CsRbUO4 (space group I4mm)
functional: r2SCAN shifted to the HSE06 gap
n∞: 1.87
ε∞: 3.49
refractive index at a wavelength of 589 nm: 1.91
long-wavelength Δn: 0.021
double refraction for 589 nm light: 0.005
Vd: 28

calcium titanium oxide (CaTi₂O₅) (space group Cmcm)
functional: r2SCAN shifted to the HSE06 gap
n∞: 1.86
ε∞: 3.45
refractive index at a wavelength of 589 nm: 1.89
long-wavelength Δn: 0.177
double refraction for 589 nm light: 0.183
Vd: 34